Computed values

* amorphous HfO₂ with 6.7 OH nm⁻² after the reaction O-H* + MoO₂Br₂ → O-MoO₂Br* + HBr, reaction MoO2Br* + H2 → MoHO2* + HBr, 1.19 nm² cell: r2SCAN+rVV10 (remark: one patch of a glass that a learned potential made) partial charge of the reacting Mo atom at the transition state from Bader analysis 2.59 e, partial charge of the reacting Br atom at the transition state from Bader analysis -0.47 e
* TiN(100) (clean surface), reaction [CH3O3S]* + Mo(CO)6 → [CH3O3S]Mo(CO)5* + CO at a full inhibitor layer of methanesulfonic acid (bound by MeSO3H → CH3SO3* + ½ H2; 5.6 per nm²), 1.78 nm² cell: r2SCAN+rVV10 interatomic distance between the reacting molybdenum and oxygen atoms at the transition state 3.26 Å, interatomic distance between the reacting molybdenum and carbon atoms at the transition state 3.24 Å